Crystal; Space group; System; Method; Remark; Result
L12 LaTl3; Pm-3m, #221; -; GGA-PBE; -; "density of states within about 0.2 eV of the Fermi energy 0.585 states/eV per atom; average band velocity magnitude at EF 5.872 10⁵ m/s; isotropically averaged Drude plasma energy 5.372 eV; ρ × λ (directional average) 13.26 10⁻¹⁶ Ω m²"
hexagonal close-packed rhenium; -; under 5 GPa; GGA-PBE; -; "density of states within about 0.2 eV of the Fermi energy 0.858 states/eV per atom; average band velocity magnitude at EF 5.440 10⁵ m/s"
AlInSeTe2; -; free-standing 2D crystal, at the lattice parameters of SbInSeTe2; GGA-PBE; doubtful; density of states within about 0.2 eV of the Fermi energy 0.253 states/eV per atom
W2Mo intermetallic; P-3m1, #164; -; AM05; -; "density of states within about 0.2 eV of the Fermi energy 0.490 states/eV per atom; average band velocity magnitude at EF 7.986 10⁵ m/s"
niobium tungsten selenide (NbWSe4); P-6m2, #187; -; PBE+D3(BJ); -; density of states within about 0.2 eV of the Fermi energy 0.462 states/eV per atom
hcp lithium; -; uniaxially strained by -1% along [11-20]; AM05; -; "density of states within about 0.2 eV of the Fermi energy 0.492 states/eV per atom; average band velocity magnitude at EF 7.645 10⁵ m/s"
Ta3W2N5; Amm2; -; optB88-vdW; -; density of states within about 0.2 eV of the Fermi energy 0.364 states/eV per atom
NbSSe; P-3m1, #164; -; r²SCAN; -; density of states within about 0.2 eV of the Fermi energy 0.854 states/eV per atom